DFT results

rev-vdW-DF2//r2SCAN+rVV10 predicts that the reaction Zn* + 2 F* + H2(g) → Zn vacancy + ZnHF(g) + HF(g) at a top Zn atom (originally bonded to 4 F and 1 O) on fluorinated (10-10)-oriented wurtzite ZnO, fluorine areal density 11.9×10¹⁴ cm⁻² (lateral cell area of 1.34 nm²) (remark: r2SCAN+rVV10 missed its lab check on which materials etch; the surface is metastable, as it has a lower form) has an overall reaction energy per atom removed of 2.43 eV.
PBEsol ΔSCF on r2SCAN+rVV10 geometries gives a C atom (in C6H16N, which has no bond to the surface; bonded to 2 H, N and C; one of 3 alike) of reacted NEt3 (turned into C6H16N (with H from the slab, with no bond to the surface)) on (111) surface of TiN with a full oxygen overlayer where the next nitrogen layer would lie and hydrogen on every third oxygen atom (surface coverage 1.08 nm⁻²) (remark: not checked against measurements; an idealized termination; other products may be lower; the hole is probably overscreened in this small cell; a charge-transfer final state, so the main line may lie higher) a core-level C 1s binding-energy shift (relative to C bonded to 2 H, N and C in gaseous NEt3, after adding the adsorbate-free surface's work function) of 0.19 eV.